Computed values

We ran DFT-r2SCAN on BSi2Ti6 (P-62m) and found that its room-temperature resistivity is 28.1 μΩ·cm.
When As4Sc5Se (I4/m) is calculated with DFT-PBEsol, the room-temperature resistivity is 16.5 μΩ·cm.